r2SCAN molecular dynamics gives the recoil ejection of SiF from the surface of F-terminated Si(111) (one F per surface Si atom) (7.628 eV of recoil energy imparted along the outward normal to the entire SiF moiety, attached via 3 Si–Si bonds with its Si lying 1.61 Å beneath the topmost atom, 1.15 nm² simulation cell, 0 K, single run) an outward normal displacement Δz of SiF at 114.57 fs of 3.52 angstrom.